Computed values

- Sc3RuPt2 in P4/mmm, No. 123: PBEsol (remark: without LO-TO splitting) highest-frequency Γ mode without LO–TO splitting 323 cm⁻¹
- CaFeIrP2 in I-4m2, No. 119: PBEsol (remark: without LO-TO splitting) highest-frequency Γ mode without LO–TO splitting 421 cm⁻¹
- LaPd2Au in Pmma, No. 51: PBEsol (remark: without LO-TO splitting) highest-frequency Γ mode without LO–TO splitting 235 cm⁻¹
- Hg4ZnSe2Te3 in R3m, No. 160: PBEsol (remark: without LO-TO splitting) highest-frequency Γ mode without LO–TO splitting 175 cm⁻¹
- Ag8In2Sn in C2/m, No. 12: PBEsol (remark: without LO-TO splitting) highest-frequency Γ mode without LO–TO splitting 147 cm⁻¹
- Ta5Cu4Ge4 in I4/m: PBEsol (remark: without LO-TO splitting) highest-frequency Γ mode without LO–TO splitting 289 cm⁻¹
- FeCoPtNi in R3m, No. 160: MACE-MPA-0 (machine-learned potential) (remark: without LO-TO splitting) highest-frequency Γ mode without LO–TO splitting 239 cm⁻¹
- Ag2CrGaF8 in Cmmm, No. 65: PET-OMat-S (machine-learned potential) (remark: without LO-TO splitting) highest-frequency Γ mode without LO–TO splitting 531 cm⁻¹
- WCo3Al2 in P4/mmm: EAM (force field) (remark: doubtful: it relaxed to a cell whose proportions differ from the given one's by over 8%; without LO-TO splitting) highest-frequency Γ mode without LO–TO splitting 291 cm⁻¹
- In3GaPSb3 in R3m, No. 160: MACE-MPA-0 (machine-learned potential) (remark: without LO-TO splitting) highest-frequency Γ mode without LO–TO splitting 289 cm⁻¹
- RbKN4 in C2/m: PBEsol (remark: without LO-TO splitting) highest-frequency Γ mode without LO–TO splitting 1913 cm⁻¹
- LaFeIrSi2 in I-4m2, No. 119: PBEsol (remark: without LO-TO splitting) highest-frequency Γ mode without LO–TO splitting 419 cm⁻¹